SnO₂–WO₃–Ga₂O₃ glass (82.3 mol% SnO₂, 13.5 mol% WO₃, 4.2 mol% Ga₂O₃) was studied in r2SCAN+rVV10 (remark: a learned potential made the glass), where its gravimetric density equals 6.400 g/cm³, its modulus of elasticity equals 105.478 GPa, its mean number of nearest neighbours around a cation equals 5.644, its average nearest-neighbor bond length equals 2.028 angstrom and its formation energy per atom equals -1.816 eV/atom.

Within r2SCAN+rVV10, Si₀.₅₉La₀.₂₇Al₀.₁₄O₁.₃₅N₀.₃ glass (remark: a learned potential made the glass) is found to have a gravimetric density of 3.904 g/cm³, a modulus of elasticity of 91.130 GPa, a mean number of nearest neighbours around a cation of 4.866, an average nearest-neighbor bond length of 2.024 angstrom and a formation energy per atom of -2.878 eV/atom.

Within a learned potential, melt-quenched amorphous Mg₂₅.₄Si₂₀O₃₃.₃N₂₁.₃ is found to have a specific mass of 2.839 g/cm³, a number density of 85.082 atoms/nm³ and a mean cation co-ordination number of 4.418.

Within r2SCAN+rVV10, HfO₂–Al₂O₃–Y₂O₃ glass (73.4 mol% HfO₂, 23.4 mol% Al₂O₃, 3.2 mol% Y₂O₃) (remark: a learned potential made the glass) is found to have a gravimetric density of 7.403 g/cm³, a modulus of elasticity of 152.127 GPa, a mean number of nearest neighbours around a cation of 5.757, an average nearest-neighbor bond length of 2.030 angstrom and a formation energy per atom of -3.563 eV/atom.

Within r2SCAN+rVV10, amorphous Sb50As11Se39 (remark: a learned potential made the glass) is found to have a specific mass of 5.52 g/cm³.

Within r2SCAN+rVV10, Hf₀.₆₇La₀.₃₃ON₀.₅₆ glass (remark: a learned potential made the glass) is found to have a specific mass of 8.51 g/cm³.

amorphous Sr49Si43La8 oxide was studied in a learned potential, where its specific mass equals 3.905 g/cm³, its number density equals 64.820 atoms/nm³ and its mean cation co-ordination number equals 5.673.

Within r2SCAN+rVV10, ZrO₂–Y₂O₃–La₂O₃ glass (82.4 mol% ZrO₂, 12.9 mol% Y₂O₃, 4.7 mol% La₂O₃) (remark: a learned potential made the glass) is found to have a gravimetric density of 5.488 g/cm³, a modulus of elasticity of 129.350 GPa, a mean number of nearest neighbours around a cation of 6.553, an average nearest-neighbor bond length of 2.208 angstrom and a formation energy per atom of -3.715 eV/atom.

glassy W₇₅Zr₂₅ was studied in DFT (r2SCAN) (remark: a learned potential made the glass), where its gravimetric density equals 14.778 g/cm³, its mean coordination number ⟨r⟩ equals 12.673, its average nearest-neighbor bond length equals 2.972 angstrom and its formation energy per atom equals 0.326 eV/atom.

Al₀.₆₂B₀.₃₈O₀.₆₁N₀.₅₉ glass was studied in r2SCAN+rVV10 (remark: a learned potential made the glass), where its gravimetric density equals 2.773 g/cm³, its modulus of elasticity equals 163.600 GPa, its mean number of nearest neighbours around a cation equals 3.795, its average nearest-neighbor bond length equals 1.728 angstrom and its formation energy per atom equals -2.022 eV/atom.

Al₂O₃–Sc₂O₃ glass (66 mol% Al₂O₃, 34 mol% Sc₂O₃) was studied in r2SCAN+rVV10 (remark: a learned potential made the glass), where its gravimetric density equals 3.408 g/cm³, its modulus of elasticity equals 142.973 GPa, its mean number of nearest neighbours around a cation equals 5.033, its average nearest-neighbor bond length equals 1.926 angstrom and its formation energy per atom equals -3.426 eV/atom.

Within r2SCAN+rVV10, Zr₀.₉Hf₀.₁O₁.₇₄N₀.₁₇ glass (remark: a learned potential made the glass) is found to have a gravimetric density of 5.945 g/cm³, a modulus of elasticity of 147.857 GPa, a mean number of nearest neighbours around a cation of 6.420, an average nearest-neighbor bond length of 2.137 angstrom and a formation energy per atom of -3.466 eV/atom.